Zn2Sn2SbP3 in C2
functional: HSE06
formation energy: -0.2 eV per atom

MoN in P63/mmc, +2.4% biaxial strain in the (10-10) plane, other dimensions held
functional: PET-OMAD-S (machine-learned potential)
lowest optical phonon at the zone centre (negative if imaginary): 102.2 cm⁻¹